First-principles data

Ra3Mo2O9 in R-3c by r²SCAN+U => ρ 7.67 g cm⁻³, signed distance to the hull of all other phases (positive above) -38 meV/atom
Pb2Lu2O7 in Fd-3m by r2SCAN => ρ 9.89 g cm⁻³, signed distance to the hull of all other phases (positive above) 53 meV/atom, cohesive energy (E_coh) 5.36 eV per atom
Lu2Co3Ga in P63/mmc by r2SCAN => ρ 10.59 g cm⁻³, signed distance to the hull of all other phases (positive above) -9 meV/atom, cohesive energy (E_coh) 4.63 eV per atom, density of states at the Fermi level 0.57 per eV per atom
CsLa12Zn6Ge5AsO13 in P2/m by r2SCAN => ρ 6.15 g cm⁻³, signed distance to the hull of all other phases (positive above) 22 meV/atom, cohesive energy (E_coh) 5.42 eV per atom